{"compound": "RaMg2S3", "space_group": "Immm", "system": "(010) surface, 13.0 Å film", "method": "HLE16", "calculated band-gap energy [eV]": 3.30}